DFT results

1. reaction Ta(cyclo[CCHCHCHCH])(CO)4* → Ta(CO)4* + cyclo[CCHCHCHCH]* on N-terminated ε-TaN(10-11): rev-vdW-DF2 Ta-C bond length in the transition state (breaking bond) 2.38 angstrom, imaginary frequency of the transition state (magnitude, rigid slab) 80 cm⁻¹, q_ads(TS), net Bader charge -2.04 e, zero-point energy correction to the forward activation energy -0.02 eV